Calculated properties

DFT (r2SCAN) gives Li2CaTa2O7 (space group I4/mmm) a D_calc of 6.27 g/cm³, an energy relative to competing phases of 31 meV per atom and an E_coh of 6.44 eV atom⁻¹.